First-principles data

The N_i-Al_Ga complex in wurtzite gallium nitride (charge +1, Cs symmetry, local vibrational mode: the 6th highest of 6, in a phonon gap) was studied in r2SCAN, where its kinetic energy fraction of the mode localized on a Ga neighbor at 1.97 Å from the defect N equals 0.02 and its tilt of the defect Al atom's oscillation direction away from the c-axis equals 77 °. Within r2SCAN, As on Ge's site next to N on O's site in rutile GeO2 in P42/mnm (charge 0, Cs symmetry, local vibrational mode: the only one) is found to have a proportion of the vibrational mode's kinetic energy localised on the nitrogen of the defect of 0.83, a fraction of the mode's kinetic energy on a nearby O atom of 0.09 and a tilt of the defect N atom's oscillation direction away from the c-axis of 85 °. Within r2SCAN, the Si_In-O_P complex in cubic indium phosphide in F-43m (charge +2, Cs symmetry, local vibrational mode: the 2nd highest of 7 found about its light atoms, an asymmetric P-Si-P stretch) (remark: the defect has a further local mode, which wasn't calculated) is found to have a proportion of the vibrational mode's kinetic energy localised on the silicon of the defect of 0.62, a kinetic energy fraction of the mode localized on the larger contributor of the 2 P neighbors at 2.32 Å from the defect Si of 0.16, a fraction of the mode's kinetic energy on a P atom 2.32 Å from the defect's Si atom (smaller fraction of 2 such atoms) of 0.16, a proportion of the vibrational mode's kinetic energy localised on the oxygen of the defect of 0.03 and an angle between ⟨110⟩ and the displacement of the defect Si atom of 0 °. C on Si's site next to Ga on Si's site in 4H-SiC in P63mc (4H polytype, charge 0, Cs symmetry, local vibrational mode: the 3rd highest of 3, mostly of atoms other than the defect's C, in a phonon gap) was studied in r2SCAN, where its proportion of the vibrational mode's kinetic energy localised on one carbon atom 1.69 Å from the defect's carbon equals 0.41, its fraction of the mode's kinetic energy on one C atom 1.68 Å from the defect C (larger fraction of 2 such atoms) equals 0.13, its proportion of the vibrational mode's kinetic energy localised on one carbon atom 1.61 Å from the defect's carbon equals 0.06, its E_kin(atom)/E_kin(mode) for C at 1.68 Å from the defect C (smaller ratio of 2 such atoms) equals 0.06 and its proportion of the vibrational mode's kinetic energy localised on the carbon of the defect equals 0.05.